First-principles data

ordered TiS₀.₅Se₀.₇₅Te₀.₇₅ (space group P3m1) / optB88-vdW / density of states within about 0.4 eV of the Fermi level 0.552 states/eV per atom